Simulation summary

With r²SCAN, we obtain for a neutral I interstitial (I_i) in KNa2AcI6 (R3, rhombohedral) (30 atoms/cell) a M_tot per cell of 1 μ_B and a largest local magnetic moment (spin contribution) of 0.409 μ_B.
With GGA-PBEsol, we obtain for Hf incorporated on the vanadium sublattice (Hf_V) in trirutile Ta2VO6 (substitution level 1/4) (remark: not the ground state; doubtful: the moment doesn't fit the electron count, so bands are partly filled on this k-mesh) a M_tot per cell of 8.161 μ_B and a largest local magnetic moment (spin contribution) of 1.802 μ_B.
With r2SCAN+D3(BJ), we obtain for W incorporated on the In sublattice (W_In) in β-InSe (substitution level 1/16) (remark: doubtful: the moment doesn't fit the electron count, so bands are partly filled on this k-mesh) a M_tot per cell of 1.151 μ_B and a largest local magnetic moment (spin contribution) of 0.877 μ_B.
With vdW-DF-C09, we obtain for As substituting for S in LuSBr (Pmmn) (1 in 8) a M_tot per cell of 1 μ_B and a largest local magnetic moment (spin contribution) of 0.547 μ_B.
Calculations on Co substituting for Fe in TaRuFeAl (F-43m) (1 in 8) with GGA-PBEsol (remark: doubtful) yield a M_tot per cell of 0.185 μ_B and a largest local magnetic moment (spin contribution) of 0.050 μ_B.
With PBEsol+U, we obtain for P incorporated on the O sublattice (P_O) (3-fold site) in monoclinic GdNbO4 (substitution level 1/16) (remark: doubtful: the run may have ended in a false, metastable or unconverged electronic or spin state) a M_tot per cell of 29 μ_B.
Calculations on Fe incorporated on the Co sublattice (Fe_Co) in Co4B6O13 (I-43m, cubic) (substitution level 1/8) with GGA-PBEsol (remark: not the ground state) yield a M_tot per cell of 25 μ_B and a largest local magnetic moment (spin contribution) of 3.441 μ_B.
Calculations on Bi substituting for Te (site 2 of 3) in Cd4SeTe3 (Pc) (1 in 12) with r²SCAN (remark: doubtful) yield a M_tot per cell of 1 μ_B and a largest local magnetic moment (spin contribution) of 0.299 μ_B.
With r²SCAN, we obtain for Si incorporated on the P sublattice (Si_P) (6-fold site) in KP (P2_12_12_1, orthorhombic) (substitution level 1/16) a M_tot per cell of 1 μ_B and a largest local magnetic moment (spin contribution) of 0.198 μ_B.
Calculations on Ge substituting for Bi in demicheleite-(Cl) (BiSCl) (Pnma) (1 in 8) with r²SCAN yield a M_tot per cell of 1 μ_B and a largest local magnetic moment (spin contribution) of 0.282 μ_B.
Calculations on Bi incorporated on the Pt sublattice (Bi_Pt) in PtTeCl2 (P2_1/m, monoclinic) (substitution level 1/8) with r2SCAN-L yield a M_tot per cell of 1 μ_B and a largest local magnetic moment (spin contribution) of 0.356 μ_B.
Calculations on a neutral Cu vacancy (V_Cu) in Rb2KCu3As2 (R-3m, rhombohedral) (32 atoms/cell) with r²SCAN yield a M_tot per cell of 1 μ_B and a largest local magnetic moment (spin contribution) of 0.134 μ_B.
Calculations on a neutral Na vacancy (V_Na) in NaMnO4 (P2_1/c, monoclinic) (24 atoms/cell) with rSCAN yield a M_tot per cell of 1 μ_B and a largest local magnetic moment (spin contribution) of 0.257 μ_B.
Calculations on a neutral P vacancy (site 5 of 7) in In3Ga2Al2P7 (R3m) (42-atom cell) with HSE06 (remark: doubtful) yield a M_tot per cell of 0.000 μ_B and a largest local magnetic moment (spin contribution) of 0.000 μ_B.
Calculations on Zn substituting for Ga in GaNbO4 (I-4) (1 in 4) with r²SCAN yield a M_tot per cell of 1 μ_B and a largest local magnetic moment (spin contribution) of 0.108 μ_B.
Calculations on Cl incorporated on the O sublattice (Cl_O) (next to 1 Nb) in ZrNbO4F (P222_1, orthorhombic) (substitution level 1/16) with optPBE-vdW (remark: doubtful) yield a M_tot per cell of 0.259 μ_B and a largest local magnetic moment (spin contribution) of 0.088 μ_B.
Calculations on a neutral K vacancy (4-fold site) in K3LiIrO4 (C2/c) (36-atom cell) with r²SCAN yield a M_tot per cell of 11 μ_B and a largest local magnetic moment (spin contribution) of 1.287 μ_B.
With r²SCAN, we obtain for Cu incorporated on the Si sublattice (Cu_Si) in tetragonal SiS2 (substitution level 1/8) a M_tot per cell of 1.003 μ_B and a largest local magnetic moment (spin contribution) of 0.161 μ_B.
Calculations on Hf incorporated on the Mg sublattice (Hf_Mg) in periclase (MgO) (substitution level 1/27) with LDA (remark: doubtful: the moment doesn't fit the electron count, so bands are partly filled on this k-mesh) yield a M_tot per cell of 1.865 μ_B and a largest local magnetic moment (spin contribution) of 0.995 μ_B.
Calculations on Sb incorporated on the Cd sublattice (Sb_Cd) in stannite-type Cu2CdSiTe4 (substitution level 1/4) with r2SCAN+rVV10 (remark: doubtful) yield a M_tot per cell of 0.166 μ_B and a largest local magnetic moment (spin contribution) of 0.058 μ_B.
With LDA, we obtain for neutral H at an interstitial site (H_i) in ordered AlAs0.2Sb0.8 (I-4, tetragonal) (40 atoms/cell) (remark: doubtful) a M_tot per cell of 0.242 μ_B and a largest local magnetic moment (spin contribution) of 0.041 μ_B.
Calculations on Cl incorporated on the O sublattice (Cl_O) (site 1 of 2) in tavorite FeSO4F (C2/c, monoclinic) (substitution level 1/16) with MGGAC (remark: not the ground state) yield a M_tot per cell of 19 μ_B and a largest local magnetic moment (spin contribution) of 4.222 μ_B.
With LDA, we obtain for As substituting for O (site 1 of 2) in Pb3O4 (P42/mbc) (1 in 16) a M_tot per cell of 0.961 μ_B and a largest local magnetic moment (spin contribution) of 0.456 μ_B.
Calculations on Cs incorporated on the Ba sublattice (Cs_Ba) in BaCrO4 (I4_1/amd, tetragonal) (substitution level 1/6) with LDA (remark: doubtful) yield a M_tot per cell of 0.915 μ_B and a largest local magnetic moment (spin contribution) of 0.071 μ_B.
Calculations on O incorporated on the N sublattice (O_N) in NiCN2 (Cmcm, orthorhombic) (substitution level 1/16) with vdW-DF2 (remark: doubtful) yield a M_tot per cell of 0.008 μ_B and a largest local magnetic moment (spin contribution) of 1.166 μ_B.
With mBJ, we obtain for Ti substituting for W in CaWO4 (C2/c) (1 in 4) a M_tot per cell of 2 μ_B and a largest local magnetic moment (spin contribution) of 0.768 μ_B.
Calculations on Pb incorporated on the B sublattice (Pb_B) in CuBO2 (I-42d, tetragonal) (substitution level 1/10) with GGA-PBEsol yield a M_tot per cell of 1 μ_B and a largest local magnetic moment (spin contribution) of 0.217 μ_B.
With GGA-PBEsol, we obtain for a neutral Zn vacancy (site 8 of 8) in Zn8S3Te5 (Pm) (32-atom cell) (remark: doubtful) a M_tot per cell of 0.378 μ_B and a largest local magnetic moment (spin contribution) of 0.076 μ_B.
With HSE06, we obtain for a neutral C vacancy in CeC3O6H3 (R3m) (26-atom cell) a M_tot per cell of 0.000 μ_B and a largest local magnetic moment (spin contribution) of 0.000 μ_B.
With r2SCAN+rVV10, we obtain for Mn substituting for Mg in MgCN2 (R-3m) (1 in 8) a M_tot per cell of 5 μ_B and a largest local magnetic moment (spin contribution) of 4.345 μ_B.
Calculations on Au incorporated on the Mo sublattice (Au_Mo) in wolframite-type NiMoO4 (substitution level 1/4) with TM (remark: not the ground state) yield a M_tot per cell of 7 μ_B and a largest local magnetic moment (spin contribution) of 1.546 μ_B.
Calculations on Zn incorporated on the Al sublattice (Zn_Al) in LuAlB2O6 (R-3, rhombohedral) (substitution level 1/4) with vdW-DF2 yield a M_tot per cell of 0.999 μ_B and a largest local magnetic moment (spin contribution) of 0.106 μ_B.